{"compound": "cubic Ti₃Sb", "space_group": "Pm3̄m", "method": "r2SCAN meta-GGA", "remark": "doubtful: it includes the strain energy of another functional's geometry", "heat of formation [eV atom⁻¹]": -0.39}
{"compound": "β-cristobalite SiO₂", "space_group": "I4̄2d", "system": "point defect V_O⁰, supercell size: 24 atoms, chemical potential limit: O-rich", "method": "SevenNet-l3i5+D3(BJ) (machine-learned potential)", "formation energy [eV]": 5.23}
{"compound": "tetragonal HgCoC₄N₄S₄", "space_group": "I4̄", "system": "point defect B_C, doped with 25% boron", "method": "r2SCAN meta-GGA", "lattice parameter a [Å]": 11.06, "lattice parameter c [Å]": 4.705, "average distance from the dopant atom to the nearest neighboring atom [Å]": 1.297, "relative change in mean atomic volume [%]": 1.798}
{"compound": "Mo2Ir5Pt", "space_group": "Amm2", "system": "W substituting for Mo (site 2 of 2), 1 in 8", "method": "r2SCAN+SOC", "remark": "doubtful: it includes the strain energy of another functional's geometry", "substitution energy E_sub [eV]": 0.01}
{"compound": "rhombohedral SnHgSe₂", "space_group": "R3m", "system": "2D form, 2-layer stack", "method": "HSE06 hybrid DFT", "calculated VBM–CBM gap [eV]": 0.27}
{"compound": "ZrI₂", "system": "point defect Br_I (site 1 of 2) in a sheet, site fraction 1/24", "method": "SevenNet-0 (machine-learned potential)", "substitution energy E_sub [eV]": -0.45}
{"compound": "(101̄0)-oriented hexagonal In₃P₂As surface", "space_group": "P6₃mc", "system": "film thickness 7.3 Å", "method": "HSE06 hybrid DFT", "calculated direct band gap [eV]": 1.708}
{"compound": "tetragonal TiSnTe₄", "space_group": "I4̄", "system": "point defect Se_Te, site fraction 1/32", "method": "r2SCAN meta-GGA", "substitution energy E_sub [eV]": -0.52}
{"compound": "(010)-oriented monoclinic BaSbAs surface", "space_group": "P2₁/m", "system": "film thickness 8.5 Å", "method": "HISS", "calculated VBM–CBM gap [eV]": 0.00}
{"compound": "(100)-oriented tetragonal HfCrN surface", "space_group": "P4/nmm", "system": "film thickness 9.3 Å", "method": "r2SCAN meta-GGA", "remark": "doubtful", "surface energy [J m⁻²]": 2.36}
{"compound": "Mo3RuCo2Si3", "space_group": "P3m1", "system": "Ga substituting for Si (next to 3 Co, 3 Mo, 1 Ru and 3 Si), 1 in 12", "method": "DFT-LDA", "remark": "doubtful: it includes the strain energy of another functional's geometry", "substitution energy E_sub [eV]": 0.64}
{"compound": "orthorhombic ZnHfN₂", "space_group": "Fdd2", "method": "DFT (PBEsol)", "remark": "doubtful: it relaxed to a cell whose proportions differ from the given one's by over 8%", "median optical transition energy [eV]": 5.875}
{"compound": "Ba2Sr2Cu", "space_group": "P4/mmm", "system": "neutral Sr interstitial, 30-atom cell, from the pure elements", "method": "DFT (PBEsol)", "remark": "doubtful: the cell, or its vacuum, may be too small for this result", "formation energy [eV]": 0.35}
{"compound": "rhombohedral Nb₄MoS₁₀", "space_group": "R3m", "system": "point defect V_S⁰ (site 5 of 10), supercell size: 45 atoms", "method": "HSE06+D3(BJ)", "density of states within about 0.4 eV of the Fermi energy [states/eV per atom]": 0.433}
{"compound": "Sc2AlSi2", "space_group": "P4/mbm", "system": "Tl substituting for Al, 1 in 6", "method": "HSE06 hybrid DFT", "density of states within about 0.4 eV of the Fermi energy [states/eV per atom]": 0.289}
{"compound": "δ-AuSn", "space_group": "P63/mmc", "system": "Cd substituting for Au, 1 in 16", "method": "DFT (PBEsol)", "substitution energy E_sub [eV]": 0.53}